{"formula": "thermal ALD Ru on Ru(0001), pulse sequence RuH2(PF3)4 → 1,3-cyclohexadiene", "case": "doses: 10 Pa for 2 s then 100 Pa for 10 s, with 5 s purges, chd: 1,3-cyclohexadiene", "xc": "a mean-field microkinetic model on optB88-vdW//rev-vdW-DF2 (worse than guessing on published processes)", "remark": "this model missed its lab check; unlimited, CVD-like growth from an endless supply of gas, with solid C favoured", "net areal density of Ru atoms added per cycle at 100 °C [atoms/nm²]": 0.35, "net areal density of Ru atoms added per cycle at 200 °C [atoms/nm²]": 0.28}
{"formula": "Ni-decorated Σ13 [-111](431) symmetrical tilt boundary in fcc copper", "case": "substituted for Cu, areal solute concentration 3.07 atoms/nm²", "xc": "DFT-r2SCAN", "remark": "the solute's site lies off the boundary plane", "minimum Ni-Cu distance [Å]": 2.41, "Bader charge on the nickel solute [e]": -0.09, "normal expansion relative to the clean grain boundary [Å]": -0.03}
{"formula": "monoclinic gallium sesquioxide", "case": "Hf substituting for Ga complexed with the O self-interstitial (Hf_Ga–O_i), charge 0, spin 1/2, on the Ga site with 6 O at a mean 2.00 Å, about C1 symmetry, nucleus: O with 3 Ga at 1.84 to 1.94 Å, 2.2 Å from the atom with the most spin", "xc": "r2SCAN on HSE06 geometries", "remark": "this charge is never the stable one", "electric quadrupole interaction constant eQV_zz/h of O-17 [MHz]": 4.23, "integrated spin magnetization in the atom's Voronoi volume [electrons]": 0.142}
{"formula": "bare buckled-dimer Ge(100), p(2×2) cell, following iodine adsorption to 7.8 × 10¹⁴ cm⁻²", "case": "removal of one surface atom as GeI3(g), 1.28 nm² surface cell", "xc": "rev-vdW-DF2//r2SCAN+rVV10", "remark": "not checked against measurements; a rebuilt layer, which a real surface needn't reach; an upper bound", "energy cost of removal at the easiest site found, with any ligands abstracted from the surface [eV]": 1.86}
{"formula": "cleavage of the In–Sb bond by HBr in water for the InCl2(H2O)-SbH2 cluster model of InSb", "case": "3 more waters included explicitly, 1 mol dm⁻³ etchant with its components already associated, metal first takes up the new ligand", "xc": "LC-ωPBE-D3(BJ)/SMD//B3LYP-D4", "remark": "this method missed its lab check; includes the metal's uptake of water; the metal may hold too few waters", "Gibbs free energy change from the isolated reactants to transition state 3 (indium–antimony bond scission) at 25 °C [kJ mol⁻¹]": 10.0}
{"formula": "the reaction Rh(MeCp)(chd)* → Rh(chd)* + (MeCp)* on Rh(111) precovered with 7.6 CO per nm²", "case": "1.57 nm² cell, chd: 1,3-cyclohexadiene", "xc": "rev-vdW-DF2", "remark": "this method missed its lab check on clean surfaces' barriers; the clean surface's value is doubtful; the saddle is mainly another motion than the bond's breaking", "difference in gas-referenced transition-state energy between the covered and clean surfaces (covered − clean) [eV]": -0.71}
{"formula": "low quartz (silicon(IV) oxide)", "case": "Zr substituting for Si complexed with Na in an interstitial position (Zr_Si–Na_i), charge 0, spin 1/2, about C1 symmetry, nucleus: O with 1 Si at 1.58 Å, 1 Zr at 2.06 Å and 1 Na at 2.14 Å, 2.06 Å from the atom with the most spin", "xc": "PBEsol on HSE06 geometries", "remark": "this charge is never the stable one", "isotropic ¹⁷O HFCC [MHz]": -18.6, "¹⁷O dipolar hyperfine coupling T (A∥ = a_iso + 2T) [MHz]": -2.71, "electric quadrupole interaction constant eQV_zz/h of O-17 [MHz]": -3.31, "integrated spin magnetization in the atom's Voronoi volume [electrons]": 0.047}
{"formula": "Si-N bond scission by aqueous HF in SiF3-N(SiH3)2 (a model cluster for Si3N4)", "case": "4 additional explicit water molecules, 1 M etchant, associative mechanism", "xc": "LC-ωPBE-D3(BJ)/SMD//B3LYP-D4", "remark": "this method missed its lab check", "Gibbs free energy of the reactant complex relative to the separated reactants at 25 °C [kJ mol⁻¹]": 36.0, "ΔG of the first intermediate (adduct) vs. separated reactants at 25 °C [kJ mol⁻¹]": -2.9, "relative free energy of the second transition structure (H transfer) at 25 °C, with the sum of the isolated reactants set to zero [kJ mol⁻¹]": 18.2, "relative Gibbs energy of the adduct INT2 (25 °C, separated reactants as zero) [kJ mol⁻¹]": 9.6, "ΔG‡ for Si-O bond formation via TS3 measured from the separated reactants at 25 °C [kJ mol⁻¹]": 22.7, "G_rel of the 3rd intermediate (adduct, T = 25 °C, zero at isolated reactants) [kJ mol⁻¹]": -30.7}